{"compound": "PtSe2", "system": "sheet", "method": "r2SCAN meta-GGA", "E_vac − E_CBM [eV]": 4.37}
{"compound": "SnSeS", "system": "sheet, +1.5% biaxial strain in its plane", "method": "r²SCAN+D3(BJ)-ATM", "E_vac − E_CBM [eV]": 5.34}
{"compound": "SnGeSeTe", "system": "free-standing 2D crystal, uniaxial strain of +1% parallel to the shortest primitive vector", "method": "rev-vdW-DF2", "remark": "doubtful", "E_vac − E_CBM [eV]": 4.34}
{"compound": "Sn2Se3S", "system": "free-standing 2D crystal", "method": "PW91", "E_vac − E_CBM [eV]": 5.43}
{"compound": "YGdBr6", "system": "free-standing 2D crystal", "method": "DFT (PBE)", "E_vac − E_CBM [eV]": 5.21}
{"compound": "Mo3S5Se", "system": "free-standing 2D crystal", "method": "HSE06 hybrid DFT", "remark": "doubtful", "E_vac − E_CBM [eV]": 3.75}
{"compound": "BeMgCl4", "system": "free-standing 2D crystal", "method": "DFT (PBEsol)", "E_vac − E_CBM [eV]": 2.13}
{"compound": "BiSbTe3", "system": "free-standing 2D crystal", "method": "HSE06@PBE", "E_vac − E_CBM [eV]": 4.02}
{"compound": "ZrTiSnSe6", "system": "sheet", "method": "DFT (PBE)", "E_vac − E_CBM [eV]": 5.32}
{"compound": "InSbSTe2", "system": "free-standing 2D crystal", "method": "DFT (PBEsol)", "remark": "doubtful", "E_vac − E_CBM [eV]": 5.27}
{"compound": "CaH2O2", "system": "free-standing 2D crystal, biaxial in-plane strain ε = +1.5%", "method": "HSE06@PBE", "E_vac − E_CBM [eV]": 1.02}
{"compound": "PtSnS2Se2", "system": "free-standing 2D crystal, biaxial in-plane strain ε = +2.4%", "method": "rSCAN", "E_vac − E_CBM [eV]": 4.95}
{"compound": "vanadium disulfide", "system": "free-standing 2D crystal", "method": "HSEsol", "E_vac − E_CBM [eV]": 5.48}
{"compound": "molybdenum disulfide", "system": "free-standing 2D crystal", "method": "revPBE+SOC", "E_vac − E_CBM [eV]": 4.26}
{"compound": "LaOBiS2", "system": "free-standing 2D crystal, biaxial in-plane strain ε = -1.6%", "method": "HSE06@PBE", "E_vac − E_CBM [eV]": 4.12}
{"compound": "SnZrS2Se2", "system": "free-standing 2D crystal", "method": "r2SCAN meta-GGA", "remark": "doubtful", "E_vac − E_CBM [eV]": 6.25}
{"compound": "PtHfSe4", "system": "free-standing 2D crystal", "method": "r2SCAN meta-GGA", "E_vac − E_CBM [eV]": 4.68}
{"compound": "MoWSe4", "system": "free-standing 2D crystal", "method": "DFT (PBEsol)", "E_vac − E_CBM [eV]": 3.70}
{"compound": "W2SSe3", "system": "free-standing 2D crystal", "method": "HSE06@PBE", "remark": "doubtful", "E_vac − E_CBM [eV]": 3.03}
{"compound": "germanium disulfide", "system": "free-standing 2D crystal", "method": "r2SCAN meta-GGA", "E_vac − E_CBM [eV]": 4.04}
{"compound": "BiSbSe3", "system": "sheet, +2% biaxial strain in its plane", "method": "SCAN", "E_vac − E_CBM [eV]": 5.38}
{"compound": "antimony trisulfide", "system": "free-standing 2D crystal", "method": "DFT (PBE)", "E_vac − E_CBM [eV]": 4.41}
{"compound": "Mo3S4Se2", "system": "free-standing 2D crystal, biaxial in-plane strain ε = +1%", "method": "DFT (PBE)", "remark": "doubtful", "E_vac − E_CBM [eV]": 4.31}
{"compound": "MoSSe", "system": "free-standing 2D crystal, εyy = +1.6%, other strain components zero, y in-plane and ⊥ shortest lattice vector", "method": "DFT-LDA", "remark": "doubtful", "E_vac − E_CBM [eV]": 4.60}